crystal  symmetry  theory  ΔHf [eV/atom]
barium metaantimonate  P-31m  r²SCAN  -2.08